## (001) Ni2Cu3 surface (C2/m), 12.1 Å film
MACE-MPA-0 (machine-learned potential) results
surface energy σ: 2.20 J/m^2

## Cs2PbGeI6 (P4/m)
DFT-PBE results
polycrystalline shear wave velocity: 1.269 km s⁻¹
Debye temperature (elastic): 116.8 K